According to r²SCAN+U, with faces that a learned potential relaxed and DFT didn't, NaFe2F6 (space group P312, No. 149) (face: (0 0 1)) has an E_form of a 5 nm particle from MLFF-relaxed slabs not re-relaxed in DFT of -2.629 eV atom⁻¹.

According to DFT (PBE), TlBS2 (space group C2/c, No. 15) (spin-unpolarized) has a mass per unit volume of 5.06 g/cm^3 and a cohesive energy per atom of 4.02 eV atom⁻¹.

At the r²SCAN+rVV10 level, WMo2Te6 (space group Cm, No. 8) shows a mass per unit volume of 8.11 g/cm^3, an energy above the convex hull of competing phases of 13 meV per atom and a cohesive energy per atom of 4.13 eV atom⁻¹.

According to PBEsol+DMFT at 600 K, RhGe3O8 (space group Cmmm) (double counting: following, kelvin: 600) has a share of the density of states projected onto magnetic ions at the poorer edge of that gap of 57 %.